Formula & Space group & System & Functional & Remark & Result \\
\hline
hydrogen interstitial (H_i) in a-InGaZnO4 quenched at a rate of 3 K/ps & - & N = 168 atoms, sample 6 & HISS + transition-state theory with r²SCAN prefactors & a learned potential made the glass; the activation energy is too high, to judge by measurements & log10 D (cm²/s) at 100 °C, q = +1 -24.9; log10 D (cm²/s) at 200 °C, q = +1 -19.7; log10 D (cm²/s) at 300 °C, q = +1 -16.4; log10 D (cm²/s) at 400 °C, q = +1 -14.0 \\
(111) face of TiN with a full O adlayer, one-third H-capped, occupying the positions of the missing next N layer & - & surface Ti atom (bonded to 3 O, and to O and C of the adsorbate; 0.7 Å above the adsorbate-free surface's top heavy atom) beside intact adsorbed benzaldehyde, at a coverage of 1.08/nm² & PBEsol ΔSCF on r²SCAN+rVV10 geometries & its lab check passed, but had no case like this; an idealized termination; its calibration, in a metal, may not carry over; a bond of the surface opens & Ti 2p3/2 core-level binding energy relative to E_F (calibrated against one experimental peak) 455.30 eV \\
TiO2(110) (rutile, initially clean) following 1:2 O-to-Br exchange of 3.5 O/nm² & - & reaction O(surface) + Br2(g) → 2 Br(surface) + 1/2 O2(g), 1.15 nm² slab cell & r²SCAN+rVV10 & not checked against measurements; sensitive to the slab's thickness & average reaction energy from zero to this coverage 0.56 eV \\
gas-phase dissociation InMe2(AsH3) → InMe2 + AsH3 & - & - & B2GP-PLYP-D3(BJ)//ωB97X-D3(BJ) & not checked against measurements & bond dissociation energy (BDE) at 0 K 0.23 eV \\
gas-phase dissociative attachment (e + W(OH) → OH + W⁻) & - & - & ωB97M-V//ωB97X-D3(BJ) & not checked against measurements; includes a large, rough spin-orbit shift; a ground state's spin is unsure & thermochemical threshold E_th(0 K) 3.59 eV \\
gas-phase reaction Al(CH3CH(CH3)O)(CH3)2 + Si(OOH)(OSiH3)3 → Al(OOSi(OSiH3)3)(CH3CH(CH3)O)(CH3) + CH4 & - & second reactant: a molecular model of a hydroperoxide; surface modeled: silica & PBE0-D3(BJ)//ωB97X-D3(BJ) & not checked against measurements; another of the model's groups binds in the highest saddle, which may lie too low & 298 K activation enthalpy for the singlet channel measured from the separated-reactant asymptote -42.2 kJ mol⁻¹ \\
bare Ge(100) slab with p(2×2) buckled dimer rows & - & etch step CCl4(g) → CCl3 (on 1 Ge) + Cl (on 1 Ge) (CCl4 breaking its C-Cl bond), 1.28 nm² slab cell & RPBE//r²SCAN+rVV10 & not checked against measurements & E_ads before reaction (negative = bound) 0.31 eV; ΔE_rxn (separated reactants → product) -1.70 eV \\
β-Si3N4 & - & oxygen–phosphorus defect pair (O_N–P_Si), charge 0, on the N site with 3 Si at 1.73 Å, atom: O with 2 Si at 1.64 Å, part of the defect & HSE06 ΔSCF on r²SCAN geometries & such values missed their lab check & O 1s core-level shift with respect to O_N in the +1 charge state -2.54 eV \\
gas-phase dissociative electron attachment e⁻ + Mo(CO)2(CNMe) → Mo(CO)2⁻ + CNMe & - & CNMe: methyl isocyanide & r²SCAN-D4//ωB97X-D3(BJ) & not checked against measurements & thermochemical threshold E_th(0 K) 1.30 eV \\
single Al atom adsorbed on a suspended 2H-WS2 monolayer & - & - & DFT-HSE06 & depends on the cell's size; not checked against measurements & binding energy of the free neutral atom to the sheet (positive if bound) 0.85 eV \\
Si & Fd-3m, #227 & [100] tensile deformation with full transverse and shear relaxation & DFT-r2SCAN & - & shortest Si–Si bond length at peak stress among bonds present in the unstrained crystal 2.53 Å; length of the longest original Si–Si bond at the stress maximum 2.53 Å \\
Cu2O & Pn-3m & Sb on Cu's site & DFT-r2SCAN & - & d_NN(Sb–O) at q = -1 2.25 Å; Sb off-site displacement, q = -1 0.49 Å; d_NN(Sb–O) at q = -2 2.29 Å; Sb off-site displacement, q = -2 0.52 Å \\
one H2 molecule on free-standing monolayer h-BN with a four-atom hole (one N and its three neighbours) whose 6 rim atoms each carry one H & - & - & rev-vdW-DF2 on r²SCAN+rVV10 geometries & r2SCAN+rVV10 missed its lab check on the few such cases measured & physisorption energy (negative if bound) -0.070 eV \\
SnI + I⁻ channel of DEA to gaseous SnI2 & - & - & ωB97M-V//ωB97X-D3(BJ) & not checked against measurements & thermochemical threshold E_th(0 K) -0.41 eV \\
aqueous complexation reaction [Ru(H2O)6]³⁺ + S2O3²⁻ = [Ru(S2O3)(H2O)5]⁺ + H2O & - & ligand, in any protonation state: thiosulfate & r²SCAN-D4/SMD//B3LYP-D4 with 12 explicit outer waters & the same calculation in ωB97M-V/SMD missed its lab check; the method's mean absolute error on like measurements is 1.9 log units & binding constant expressed as log10 K at 25 °C 15.0 \\
bare W(110) slab & - & C atom (bonded to O, and to 4 W of the surface) of intact adsorbed CO, at a coverage of 0.88/nm² & r²SCAN ΔSCF on r²SCAN+rVV10 geometries & its lab check passed, but had no case like this & C 1s core-level binding energy relative to E_F (calibrated against one experimental peak) 284.69 eV \\
gaseous Y(nPr)3 & - & - & PBE0-D3(BJ) & - & interatomic distance between the central yttrium atom and the carbon atom of the ligand 2.343 Å; IAO partial charge of the central Y atom 1.18 e; QTAIM charge on the central Y 1.95 e \\
gas-phase dissociative electron attachment e⁻ + SiH2(NEt2)2 → SiH(NEt2)2 + H⁻ & - & - & ωB97M-V//ωB97X-D3(BJ) & not checked against measurements & thermochemical threshold E_th(0 K) 3.22 eV \\
protolytic elimination of HCl from SiCl(CH3)3 + N2H4 to form Si(CH3)3(NHNH2) in the gas phase & - & - & ωB97M-V//ωB97X-D3(BJ) & this method missed its lab check on activation energies & 298 K activation enthalpy for the singlet channel measured from the separated-reactant asymptote 67.5 kJ mol⁻¹ \\
diamond (C) & - & chlorine substitutional, charge +2, spin 1/2, about C3v symmetry, nucleus: Cl with 4 C at 1.73 to 2.05 Å, part of the defect, 2.05 Å from the atom with the most spin & DFT-HSE06 & the isotropic part lacks core polarization; in a test radical the isotropic part was over 25% off the all-electron value & a_iso(³⁵Cl) 87.0 MHz; anisotropic ³⁵Cl hyperfine parameter b (A∥ = a + 2b) 26.8 MHz \\
Pca2₁ HfO2 with 6.25% Al on cation sites, compensated by vacancies on 1.56% of O sites & - & Hf30Al2O63 SQS (one configuration), (111) film strained biaxially by -2%, collective polarization reversal, anions crossing the cation planes, Pbcm-mediated & DFT-PBEsol & the same calculation in r2SCAN+rVV10 missed its lab check; the polar phase is strongly distorted; real films switch at far lower fields & ideal coercive field from the steepest point of the switching energy profile, forward 18.5 MV/cm; intrinsic coercive field from max. dE/dP along the path, backward switching 14.9 MV/cm \\
SiO2/Si(111) & - & Si dangling bond (backed by three O) (charge +1; 4.5 Å into the amorphous SiO2 from the interface; nearest its centre are Si at 0.0 Å, O at 1.6 Å and O at 1.6 Å) in a stack & PBEsol on HSE06 geometries & atoms' shifts narrowly missed their lab check; one small model of the interface & average initial-state O 1s BE shift due to the defect for 2 atoms 3.2 Å from its center 0.96 eV; defect-induced O 1s XPS binding energy shift in the initial-state approximation for the one atom of the lower-valued of 2 types located 3.3 Å from the center of the defect 0.59 eV; defect-induced O 1s BE shift without final-state effects (mean of 2 atoms 3.3 Å from the defect center, higher signed value of the 2 site types there) 1.06 eV; initial-state O 1s binding energy shift due to the defect, for a single atom 3.7 Å from the defect centre 0.88 eV; initial-state Si 2p binding energy shift due to the defect, for a single atom 3.8 Å from the defect centre 0.84 eV; initial-state O 1s binding energy shift due to the defect, for a single atom 3.9 Å from the defect centre 0.72 eV \\
gas-phase reaction Ti(OiPr)4 → TiH(OiPr)3 + Me2CO & - & - & ωB97M(2)//PBE0-D3(BJ) & not checked against measurements; the saddle lies below the separated products & ΔH‡_298K for a single step 190.2 kJ mol⁻¹ \\
Mo/a-Al2O3/Mo junction with (110)-oriented electrodes & - & O atom (bonded to 4 Al at 1.90 to 2.06 Å; 3.7 Å into the amorphous Al2O3 from the electrode's outer plane) in a stack & LAK ΔSCF on r²SCAN geometries & atoms' shifts narrowly missed their lab check; one small model of the interface; the stack has a lower, rebuilt form; the shift's zero is unsure by a few tenths of an eV & O 1s peak shift toward higher binding energy from the average position in a-Al2O3 at 3 to 5.5 Å from the metal surface 0.23 eV \\
amorphous In-Ga-Zn oxide (In:Ga:Zn = 2:1:3) & - & O atom (bonded to 1 In and 2 Zn; 2.87 Å from the defect) at an O vacancy holding two H (charge +2; as one H on metal and a hydroxyl; the missing O was bonded to 1 In and 2 Zn; nearest metals Zn at 1.9 Å, In at 2.2 Å, Zn at 2.4 Å, In at 3.1 Å and Zn at 3.6 Å) & HSE06 on r²SCAN geometries & such values missed their lab check; a learned potential made the glass; the sign means little, as η is near 1 & nuclear quadrupole coupling constant C_Q of ¹⁷O 2.35 MHz \\
bond cleavage in gaseous YOCl⁻ yielding YO⁻ and a neutral Cl atom & - & - & ωB97M-V//ωB97X-D3(BJ) & not checked against measurements & ΔE_diss(0 K) 4.75 eV \\
gaseous SiF3Br & - & name: bromotrifluorosilane & binary-encounter-Bethe (BEB) theory on Hartree-Fock orbitals with an ωB97M-V threshold & not checked against measurements; its ionization threshold is unsure & total electron impact ionisation cross-section at 200 eV 6.96 Å²; total electron impact ionisation cross-section at 500 eV 4.39 Å²; total electron impact ionisation cross-section at 1000 eV 2.74 Å² \\
Ta(HI)(NH)I2 adsorbed on the N termination of epsilon-TaN(10-11) & - & - & rev-vdW-DF2 & some starts fell apart, so it may be short-lived & adsorbate net charge from Bader charge analysis -0.56 e; ΔΦ upon adsorption (1 adsorbate per 1.12 nm²) -0.68 eV; upper end of the adsorbate's harmonic vibrational spectrum 3208 cm⁻¹ \\
amorphous mixed oxide of indium, gallium and zinc in the atomic proportions 10:1:1 & - & In atom (bonded to 5 O; 2.70 Å from the defect) at an O vacancy (charge 0; the missing O was bonded to 4 In; nearest metals In at 1.7 Å, In at 2.3 Å, In at 2.6 Å, In at 2.7 Å and Ga at 3.4 Å) & HSE06 on r²SCAN geometries & such values missed their lab check, which had only other elements; a learned potential made the glass; it may ionize in a larger cell & ¹¹⁵In quadrupolar coupling constant C_Q 383 MHz \\
an O vacancy near the interface of amorphous Al2O3 on amorphous In3GaZn2O8 & - & 1.7 Å into the amorphous In3GaZn2O8 from interface 2, total charge +1, reaction: H in the O vacancy → the vacancy + H on a nearby anion & HISS + transition-state theory with a kT/h prefactor & one path at one site in one model; not checked against measurements & decadic logarithm of the forward rate constant in 1/s, corrected for zero-point energy, at 125 °C -10.9; decadic logarithm of the forward rate constant in 1/s, corrected for zero-point energy, at 400 °C -0.9; common logarithm of the zero-point-corrected back-reaction rate in s⁻¹ at 125 °C -9.1; common logarithm of the zero-point-corrected back-reaction rate in s⁻¹ at 400 °C 0.1 \\
InP (F-43m) with Se on 6.25% of the P sites (1.2×10²¹ cm⁻³) & - & periodic array of neutral dopants, at the undoped r2SCAN+rVV10 lattice, no spin-orbit coupling & DFT-r2SCAN & not checked against measurements; the sampled k-points may miss some valleys & E_F − E_C 1.035 eV \\
amorphous HfO2 with 6.7 OH per nm² & - & reaction [C4H9O3P]H* + Hf(NEtMe)4 → [C4H9O3P]Hf(NEtMe)3* + HNEtMe (Hf(NEtMe)4 = tetrakis(ethylmethylamido)hafnium) at a full inhibitor layer of butylphosphonic acid (bound by BuPO3H2 + OH* → PC4H10O3* + H2O; 3.3 per nm²), less one molecule per cell,, 1.19 nm² cell, gas at 10 Pa & transition-state theory on rev-vdW-DF2//r²SCAN+rVV10 & not checked against measurements; an unconfirmed saddle; one patch of a glass that a learned potential made; with estimated vibrations & activation energy for reaction out of the adsorbed state from the Arrhenius equation at 250 °C 0.70 eV; log10 of the forward rate constant from the adsorbed state (s⁻¹) at 250 °C 4.4; log10 of the reaction probability per surface collision at 250 °C -4.9 \\